Crystal	Space group	Functional	Result
V3Ru4Ge	Pmmm, no. 47	r2SCAN	interband part of Im ε(ω) at a photon energy of 0.5 eV 60; interband part of Im ε(ω) at a photon energy of 0.75 eV 36; interband part of Im ε(ω) at a photon energy of 1 eV 33; interband part of Im ε(ω) at a photon energy of 1.25 eV 30; interband part of Im ε(ω) at a photon energy of 1.5 eV 34; interband part of Im ε(ω) at a photon energy of 2 eV 35
ScZn11Ge	C2/m	r2SCAN	interband part of Im ε(ω) at a photon energy of 0.5 eV 82; interband part of Im ε(ω) at a photon energy of 0.75 eV 59; interband part of Im ε(ω) at a photon energy of 1 eV 59; interband part of Im ε(ω) at a photon energy of 1.25 eV 54; interband part of Im ε(ω) at a photon energy of 1.5 eV 44; interband part of Im ε(ω) at a photon energy of 2 eV 39
Fe3Ir4	I4/mmm, no. 139	r2SCAN	interband part of Im ε(ω) at a photon energy of 3 eV 19; interband part of Im ε(ω) at a photon energy of 5 eV 7.6
simple cubic elemental antimony	-	r2SCAN+rVV10	interband part of Im ε(ω) at a photon energy of 3 eV 1.8; interband part of Im ε(ω) at a photon energy of 5 eV 0.48
Cu2MnCr3O8	R-3m, no. 166	r2SCAN+U	interband part of Im ε(ω) at a photon energy of 3 eV 1.8; interband part of Im ε(ω) at a photon energy of 5 eV 4.4
YbPtSi	Pnma	r2SCAN	interband part of Im ε(ω) at a photon energy of 0.5 eV 73; interband part of Im ε(ω) at a photon energy of 0.75 eV 55; interband part of Im ε(ω) at a photon energy of 1 eV 42; interband part of Im ε(ω) at a photon energy of 1.25 eV 23; interband part of Im ε(ω) at a photon energy of 1.5 eV 17; interband part of Im ε(ω) at a photon energy of 2 eV 12
CaIr3Ge2	P6/mmm, no. 191	r2SCAN	interband part of Im ε(ω) at a photon energy of 3 eV 7.8; interband part of Im ε(ω) at a photon energy of 5 eV 6.4
Ca2SnBi4	I4/mmm, no. 139	r2SCAN+rVV10	interband part of Im ε(ω) at a photon energy of 0.5 eV 81; interband part of Im ε(ω) at a photon energy of 0.75 eV 50; interband part of Im ε(ω) at a photon energy of 1 eV 33; interband part of Im ε(ω) at a photon energy of 1.25 eV 23; interband part of Im ε(ω) at a photon energy of 1.5 eV 17; interband part of Im ε(ω) at a photon energy of 2 eV 10
Ta2Se3	C2/m, no. 12	r2SCAN+rVV10	interband part of Im ε(ω) at a photon energy of 3 eV 6.1; interband part of Im ε(ω) at a photon energy of 5 eV 9.5
VMn2Ga5	I4/mmm, no. 139	r2SCAN	interband part of Im ε(ω) at a photon energy of 3 eV 17; interband part of Im ε(ω) at a photon energy of 5 eV 15
Pr3Pt3Sb4	I-43d	r2SCAN	interband part of Im ε(ω) at a photon energy of 0.5 eV 95; interband part of Im ε(ω) at a photon energy of 0.75 eV 23; interband part of Im ε(ω) at a photon energy of 1 eV 14; interband part of Im ε(ω) at a photon energy of 1.25 eV 9.9; interband part of Im ε(ω) at a photon energy of 1.5 eV 7.1; interband part of Im ε(ω) at a photon energy of 2 eV 10
CaAlGe	P-6m2, no. 187	r2SCAN	interband part of Im ε(ω) at a photon energy of 3 eV 11; interband part of Im ε(ω) at a photon energy of 5 eV 6.9
Zr4MoZn3	P4/mmm, no. 123	r2SCAN	interband part of Im ε(ω) at a photon energy of 0.5 eV 58; interband part of Im ε(ω) at a photon energy of 0.75 eV 35; interband part of Im ε(ω) at a photon energy of 1 eV 34; interband part of Im ε(ω) at a photon energy of 1.25 eV 32; interband part of Im ε(ω) at a photon energy of 1.5 eV 23; interband part of Im ε(ω) at a photon energy of 2 eV 22
Pd2Au2Zn7	C2/m	r2SCAN	interband part of Im ε(ω) at a photon energy of 0.5 eV 65; interband part of Im ε(ω) at a photon energy of 0.75 eV 51; interband part of Im ε(ω) at a photon energy of 1 eV 54; interband part of Im ε(ω) at a photon energy of 1.25 eV 34; interband part of Im ε(ω) at a photon energy of 1.5 eV 25; interband part of Im ε(ω) at a photon energy of 2 eV 14
La3Ni2Si3	Cmcm, no. 63	r2SCAN	interband part of Im ε(ω) at a photon energy of 3 eV 13; interband part of Im ε(ω) at a photon energy of 5 eV 9.1
YScZn3	C2/m, no. 12	r2SCAN	interband part of Im ε(ω) at a photon energy of 0.5 eV 38; interband part of Im ε(ω) at a photon energy of 0.75 eV 51; interband part of Im ε(ω) at a photon energy of 1 eV 53; interband part of Im ε(ω) at a photon energy of 1.25 eV 53; interband part of Im ε(ω) at a photon energy of 1.5 eV 34; interband part of Im ε(ω) at a photon energy of 2 eV 18